DFT results

AuPdCo2La4C2 (space group I4/mmm, no. 139) by DFT (LDA) (remark: doubtful: it includes the strain energy of another functional's geometry) => energy of mixing ΔE_mix (reference states: La2CoPdC and La2CoAuC, both in space group P4/mmm) -0.428 meV per atom